Q: What does DFT-r2SCAN give for Cr6FeRh5 (Immm)?
A: The magnetization M is 0.0 Bohr magnetons per atom.

Task: estimate the r²SCAN+rVV10 result for rhombohedral Tl₃Pu₃SnS₈ (R3̄m, No. 166).
Answer: magnetization M 0.0 Bohr magnetons per atom